{"compound": "HfO₂", "space_group": "Pca2₁", "system": "Vac_{O} center, on the O site with 4 Hf neighbours at a mean 2.18 Å, net spin 0 μB at charge +2 and 1 μB at charge +1, in a metastable form at charge +1", "method": "r²SCAN", "remark": "such energies were too low in their lab check", "vertical optical emission energy, conduction band to defect, charge +2 before capture [eV]": 0.61, "vertical excitation energy from the defect level to the CBM, initial charge state +1 [eV]": 3.31, "vertical emission energy for radiative hole capture at charge state +1 [eV]": 1.63, "vertical valence-band-to-defect transition energy, initial charge +2 [eV]": 4.33}